Calculated properties

Crystal  Symmetry  Case  Method  Average nearest-neighbour interatomic distance [Å]  Separation of the film's two opposite outermost atomic planes [Å]  Shortest interatomic distance [Å]
orthorhombic silicon dioxide (SiO₂)  Pna2₁, #33  (100) slab, 10.3 Å thin film  DFT (PBE)  1.596  9.257  1.540